DFT results

DFT-r2SCAN gives orthorhombic MnAgAu₆ (Amm2) a DOS(EF) (with SOC) of 0.34 per eV per atom.
DFT-r2SCAN gives orthorhombic Ti₃Zn₂Sn (Cmmm) a DOS(EF) (with SOC) of 0.24 per eV per atom.